Calculated properties

crystal; space group; theory; result
In4ScSr3; P4/mmm; r2SCAN; "interband contribution to ε_2 at 3 eV 7.9; interband contribution to ε_2 at 5 eV 4.8"
Al2Au2Sm; P4/nmm; r2SCAN; "interband contribution to ε_2 at 0.5 eV 54; interband contribution to ε_2 at 0.75 eV 28; interband contribution to ε_2 at 1 eV 27; interband contribution to ε_2 at 1.25 eV 28; interband contribution to ε_2 at 1.5 eV 18; interband contribution to ε_2 at 2 eV 11"
AlCu2La2; C2/c; r2SCAN; "interband contribution to ε_2 at 3 eV 7.8; interband contribution to ε_2 at 5 eV 6.5"
Ir3RuHf4; I4/mmm; r2SCAN; "interband contribution to ε_2 at 0.5 eV 157; interband contribution to ε_2 at 0.75 eV 67; interband contribution to ε_2 at 1 eV 30; interband contribution to ε_2 at 1.25 eV 19; interband contribution to ε_2 at 1.5 eV 17; interband contribution to ε_2 at 2 eV 15"
Zr2MnIr; P4/mmm; r2SCAN; "interband contribution to ε_2 at 3 eV 13; interband contribution to ε_2 at 5 eV 12"
Nb4InGaB2; P-6m2; r2SCAN; "interband contribution to ε_2 at 0.5 eV 40; interband contribution to ε_2 at 0.75 eV 34; interband contribution to ε_2 at 1 eV 33; interband contribution to ε_2 at 1.25 eV 26; interband contribution to ε_2 at 1.5 eV 22; interband contribution to ε_2 at 2 eV 16"
Al2RhTa; P4/mmm; r2SCAN; "interband contribution to ε_2 at 3 eV 12; interband contribution to ε_2 at 5 eV 7.7"
CuZnAl; Pnma; r2SCAN; "interband contribution to ε_2 at 0.5 eV 64; interband contribution to ε_2 at 0.75 eV 34; interband contribution to ε_2 at 1 eV 23; interband contribution to ε_2 at 1.25 eV 19; interband contribution to ε_2 at 1.5 eV 18; interband contribution to ε_2 at 2 eV 15"